wurtzite-type AlN with strontium substituted on 25% and zirconium on 25% of the cation sites, zero stress, single Al24Sr12Zr12N48 SQS, monodomain state; GGA-PBEsol (remark: the same calculation in r2SCAN+rVV10 missed its lab check); piezoelectric strain coefficient d33: 32.8 pm/V; piezoelectric strain coefficient d31: -11.7 pm/V; piezoelectric strain coefficient d15: -6.2 pm/V; effective piezoelectric coefficient d33,f of a clamped film along c: 15.63 pm/V
wurtzite-type AlN with beryllium substituted on 4.17% and tin on 4.17% of the cation sites, zero stress, single Al44Be2Sn2N48 SQS, monodomain state; HSE06 hybrid DFT (remark: the same calculation in r2SCAN+rVV10 missed its lab check); piezoelectric strain coefficient d33: 5.3 pm/V; piezoelectric strain coefficient d31: -2.2 pm/V; piezoelectric strain coefficient d15: -2.6 pm/V; effective piezoelectric coefficient d33,f of a clamped film along c: 4.07 pm/V
polar o-ZrO2 co-doped on the cation sublattice with Mg (3.12%) and Mo (3.12%), σ = 0, Zr30MgMoO64 SQS (one configuration), monodomain, direction 1 = longest axis, direction 3 = +P defined from the fluorite structure; r2SCAN+rVV10 (remark: not checked against measurements); piezoelectric strain coefficient d33: -2.9 pm/V; piezoelectric strain coefficient d31: -5.3 pm/V; piezoelectric strain coefficient d32: -3.3 pm/V; piezoelectric strain coefficient d15: -4.2 pm/V; piezoelectric strain coefficient d24: 9.0 pm/V; effective piezoelectric coefficient d33,f of a clamped film along c: -5.23 pm/V
polar orthorhombic (Pca21) HfO2 with Ga on 18.8% of the cation sites and compensating vacancies on 4.69% of the O sites, stress-free, one quasi-random Hf26Ga6O61 cell, single domain, axis 1 the long one and 3 along the polarization as counted from fluorite; r2SCAN meta-GGA (remark: not checked against measurements); piezoelectric strain coefficient d33: -3.4 pm/V; piezoelectric strain coefficient d31: -3.2 pm/V; piezoelectric strain coefficient d32: -1.2 pm/V; piezoelectric strain coefficient d15: -3.0 pm/V; piezoelectric strain coefficient d24: 5.1 pm/V; effective piezoelectric coefficient d33,f of a clamped film along c: -4.51 pm/V
wurtzite-type GaN with calcium substituted on 16.7% and tantalum on 8.33% of the cation sites, zero stress, single Ga36Ca8Ta4N48 SQS, monodomain state; r2SCAN+rVV10 (remark: this method missed its lab check); piezoelectric strain coefficient d33: 6.8 pm/V; piezoelectric strain coefficient d31: -3.0 pm/V; piezoelectric strain coefficient d15: -4.9 pm/V; effective piezoelectric coefficient d33,f of a clamped film along c: 4.19 pm/V
wurtzite-type AlN with Y substituting 16.7% of the cations in c-axis-oriented columns, fully relaxed Al40Y8N48 supercell, single-domain; r2SCAN+rVV10 (remark: this method missed its lab check); piezoelectric strain coefficient d33: 7.4 pm/V; piezoelectric strain coefficient d31: -3.2 pm/V; piezoelectric strain coefficient d15: -3.9 pm/V; effective piezoelectric coefficient d33,f of a clamped film along c: 5.22 pm/V
w-Al0.67Sc0.33N:(Mg,O) with Mg substituting 2.08% of cations and O substituting 2.08% of anions, zero stress, single Al31Sc16MgN47O SQS, monodomain state; r2SCAN+rVV10 (remark: this method missed its lab check); piezoelectric strain coefficient d33: 26.0 pm/V; piezoelectric strain coefficient d31: -9.3 pm/V; piezoelectric strain coefficient d15: -2.3 pm/V; effective piezoelectric coefficient d33,f of a clamped film along c: 13.35 pm/V
wurtzite GaN with Zn on 25% of the cation sites and Zr on 25% of the cation sites, stress-free, one quasi-random Ga24Zn12Zr12N48 cell, single domain; r2SCAN meta-GGA (remark: the same calculation in r2SCAN+rVV10 missed its lab check); piezoelectric strain coefficient d33: 21.9 pm/V; piezoelectric strain coefficient d31: -7.9 pm/V; piezoelectric strain coefficient d15: -3.6 pm/V; effective piezoelectric coefficient d33,f of a clamped film along c: 12.88 pm/V